Simulation summary

Compound	Symmetry	Case	Method	Result
V$_6$GeSi	Pm$\bar{3}$	+2.4% strain along the [001] axis, no transverse cell relaxation	DFT (PBE)	average nearest-neighbor distance 2.406 Å; d$_{min}$(Si–first shell) 2.640 Å; largest Si–ligand distance in the first coordination shell 2.673 Å
fluorite-type cobalt disilicide	-	+3% strain along the [111] axis, no transverse cell relaxation	DFT (PBE)	average nearest-neighbor distance 2.339 Å; d$_{min}$(Co–first shell) 2.339 Å; largest Co–ligand distance in the first coordination shell 2.361 Å
ScLuAlInO$_6$	R3	constrained to the ScGaAlInO$_6$ lattice	DFT (PBE)	average nearest-neighbor distance 1.963 Å; average of the 6 shortest interatomic distances from the Lu site 2.152 Å
PbGeO$_4$	Cmmm	constrained to the SnGeO$_4$ lattice	DFT (PBE)	average nearest-neighbor distance 1.916 Å; average of the 6 shortest interatomic distances from the Pb site 2.115 Å
ScCd$_3$C	Pm$\bar{3}$m	constrained to the ScAg$_3$C lattice	DFT-LDA	average nearest-neighbor distance 2.305 Å; average of the 2 shortest interatomic distances from the Cd site 2.128 Å
ZrVSiGe	Pmm2	constrained to the ZrTiSiGe lattice	DFT (PBEsol)	average nearest-neighbor distance 2.626 Å; average of the 10 shortest interatomic distances from the V site 2.764 Å
In$_2$Ga$_2$SeTe$_3$	Fmm2	+3% (100) biaxial strain, out-of-plane dimension fixed	r2SCAN meta-GGA	average nearest-neighbor distance 2.848 Å; d$_{min}$(In–first shell) 2.605 Å; largest In–ligand distance in the first coordination shell 2.844 Å
copper indium diselenide	I$\bar{4}$2d	constrained to the CuInS$_2$ lattice	DFT (PBE)	average nearest-neighbor distance 2.370 Å; average of the 4 shortest interatomic distances from the Se site 2.427 Å
niobium disulfide	P$\bar{3}$m1	+3% (0001) biaxial strain, out-of-plane dimension fixed	PBE+D3(BJ)	average nearest-neighbor distance 2.486 Å; d$_{min}$(Nb–first shell) 2.486 Å; largest Nb–ligand distance in the first coordination shell 2.486 Å
In4SbP3	P-43m	+2.4% biaxial strain in the (001) plane, other dimensions held	DFT-LDA	average nearest-neighbor distance 2.617 Å; d$_{min}$(Sb–first shell) 2.759 Å; largest Sb–ligand distance in the first coordination shell 2.759 Å
Pt$_3$PdGeSi$_3$	Pm	constrained to the Pt$_3$NiGeSi$_3$ lattice	DFT (PBE)	average nearest-neighbor distance 2.434 Å; average of the 10 shortest interatomic distances from the Pd site 2.676 Å
ZrMoN$_2$	P4/mmm	constrained to the ZrHfN$_2$ lattice	DFT (PBEsol)	average nearest-neighbor distance 2.263 Å; average of the 6 shortest interatomic distances from the Mo site 2.263 Å